SO₂ [P4₂/mbc]; M11; theoretical Eg^dir: 11.58 eV